First-principles data

With r2SCAN, we obtain for LaAg12 (space group I4/mmm, tetragonal) (remark: metallic, and in good metals electrons carry most of the heat) a bulk over shear modulus of 3.52, a longitudinal sound speed of 3.63 km/s, a transverse sound speed of 1.65 km/s, a mean sound speed of 1.86 km/s, a Debye temperature of 207 K and a minimum lattice thermal conductivity of 0.54 W/(m K).
With r2SCAN, we obtain for cubic KAlO2 a field gradient Vzz (K) of 0.00 ×10²¹ V/m², a field gradient Vzz (Al) of 0.00 ×10²¹ V/m², a field gradient Vzz (O) of 2.12 ×10²¹ V/m², a field gradient's asymmetry (O) of 0.00, a quadrupole coupling size (O) of 1.31 MHz and a highest NQR line (O) of 0.393 MHz.
Calculations on Ca7Al10 (space group R-3m, rhombohedral) with r2SCAN yield a width of hyperbolic range of 0.00 eV and a mean interband ε2 from 800 to 2500 nm of 38.
Calculations on Sr7Ca (space group Fm-3m, cubic) with r2SCAN yield a net magnetic moment of 0.20 μB/atom.
Calculations on CrCuAl2 (space group P4/mmm, tetragonal) with r2SCAN yield a plasma frequency of 4.20 eV, a rms Fermi velocity of 5.95 ×10⁵ m/s, a resistivity times mean free path of 17.0 ×10⁻¹⁶ Ω m², a lowest plasma frequency of 4.15 eV, a highest plasma frequency of 4.22 eV and a resistivity times mean free path along best axis of 15.6 ×10⁻¹⁶ Ω m².
Calculations on Rb3AgBe2F8 (space group P-3m1, trigonal) with r²SCAN shifted to the HSE06 gap yield an onset of direct absorption at 1 per μm of 8.25 eV, a calculated onset above band gap of 2.36 eV, an onset of direct absorption at 10 per μm of 8.62 eV, a direct absorption at 589 nm of 0.00 per μm and an efficiency of an ideal solar cell 0.5 μm thick by direct absorption of 0.0 %.
With r²SCAN+rVV10, we obtain for C24H22Cl6N6O4Zn (space group C2, monoclinic) a distance to the next valence band of 0.02 eV.
With r2SCAN, we obtain for Yb2O3 (space group Ia-3, cubic) a magnetisation of 0.17 T.